Computed values

perovskite KNiF3 (space group #221), +1.5% biaxial strain in the (001) plane, other dimensions held / WC / magnetic moment per atom 0.00 μB per atom
Pb3Zn3S2Se4 (space group #8) / GGA-PBEsol / hole effective mass m_h* harmonically averaged over directions 0.633 m₀
Zr6OsNi (space group I4/mmm) / WC / density of electronic states g(E) within roughly 0.2 eV on either side of the Fermi level 1.000 states/eV per atom
Ca4MgCdP2As2 (space group #8), +1% biaxial strain in the (001) plane, other dimensions held / GGA-PBEsol / hole effective mass m_h* harmonically averaged over directions 1.041 m₀ / total energy per atom referenced to zero strain 1.807 meV/atom / average in-plane stress (tensile positive) 1.307 GPa
MgCd3S3Se (space group #47), +0.75% biaxial strain in the (100) plane / HSE06 / calculated band gap E_g 0.78 eV
YInCl6 (space group #15) / HLE17 / optical transition energy (median) 9.444 eV
Zn2Al2N2SO (space group #6) / vdW-DF-C09 / calculated band gap E_g 0.92 eV
Rh2Co3 (space group #69), at 10 GPa / GGA-PBEsol / magnetic moment per atom 1.15 μB per atom
Hf4TiC5 (space group #166) / PET-OMat-S (machine-learned potential) / E_form -0.95 eV/atom
Y4In2O (space group P21/m), +2% biaxial strain in the (001) plane / GGA-PBEsol / mean atomic volume 26.0 Å³ per atom
Co2FePd (space group #129) / PET-OMat-S (machine-learned potential) / E_form -0.01 eV/atom
GaAlSe3 (space group #36), +2% uniaxial strain along [001] / BEEF-vdW (remark: doubtful: it relaxed to a cell whose proportions differ from the given one's by over 8%) / electron band mass 0.20 m₀
Mn2SSe (space group I41/amd) / PBEsol+SOC (remark: not the ground state) / magnetic moment per atom 2.35 μB per atom
BaPbAl4O8 (space group #6) / DD-PBE0 / calculated minimum direct energy gap 6.980 eV
RbAg2AuS2 (space group C2/m), C2/m order with 67% unlike pairs / GGA-PBEsol / calculated band gap E_g 1.49 eV
B2 FeSi, -1.5% uniaxial strain along [001] / LDA / density of electronic states g(E) within roughly 0.2 eV on either side of the Fermi level 0.377 states/eV per atom / total energy per atom referenced to zero strain 3.228 meV/atom / uniaxial stress σ (positive in tension) -6.833 GPa
Ga3Al2N4P (space group #160), at 3 GPa / r²SCAN / ΔV/V -1.792 %
Ti3Co4Al (space group #123) / MS0 / calculated band gap E_g 0.00 eV
Be5Fe (space group #216), -3% uniaxial strain along [001] / LDA / magnetic moment per atom 0.18 μB per atom
C6H8N8Se8 (space group #12), at 3 GPa / rVV10 / mean atomic volume 12.6 Å³ per atom
Cs2MgSi (space group #63) / HSE06 (remark: doubtful: it includes the strain energy of another functional's geometry) / E_form 0.08 eV/atom
BaTiAs2O8 (space group #12) / HSE06 / cell parameter a 8.471 angstrom / lattice parameter b 5.441 angstrom / lattice constant c 7.841 angstrom / mass per unit volume 4.263 g/cm³ / average nearest-neighbour interatomic distance 1.790 angstrom / lattice parameter β (conventional cell) 93.64 degrees
TiNbV2N4 (space group #123), -1% biaxial strain in the (110) plane / MVS / density of electronic states g(E) within roughly 0.2 eV on either side of the Fermi level 0.689 states/eV per atom
TiCr2AlC2 (space group #194) / r²SCAN (remark: doubtful) / mean atomic volume 11.3 Å³ per atom
RuPt2AgCu4 (space group #166), +0.5% biaxial strain in the (11-20) plane / GGA-PBEsol / density of electronic states g(E) within roughly 0.2 eV on either side of the Fermi level 0.752 states/eV per atom / spin polarisation in the vicinity of the Fermi level -20.88 % / largest local magnetic moment (spin contribution) 1.291 Bohr magnetons / total energy per atom referenced to zero strain 0.515 meV/atom / average in-plane stress (tensile positive) 1.622 GPa
Ta4Al (space group #69) / GGA-PBEsol / density of electronic states g(E) within roughly 0.2 eV on either side of the Fermi level 1.073 states/eV per atom
cubic NaTaO3 (space group #221) / PBEsol+U (remark: doubtful) / hole effective mass m_h* harmonically averaged over directions 1.607 m₀
FeTi2Ga2 (space group #127), +1.5% biaxial strain in the (001) plane / GGA-PBEsol / density of electronic states g(E) within roughly 0.2 eV on either side of the Fermi level 0.646 states/eV per atom / spin polarisation in the vicinity of the Fermi level 2.72 % / largest local magnetic moment (spin contribution) 1.684 Bohr magnetons / average in-plane stress (tensile positive) 3.114 GPa
C3H6N8 (space group #2) / LDA / calculated band gap E_g 3.87 eV
Au3AgSn3 (space group #8), +1% biaxial strain in the (100) plane / LAK / density of electronic states g(E) within roughly 0.2 eV on either side of the Fermi level 0.338 states/eV per atom
Te2Se (space group #186) / LDA / calculated band gap E_g 0.45 eV
HfMo5 (space group #65) / r²SCAN / mean atomic volume 16.3 Å³ per atom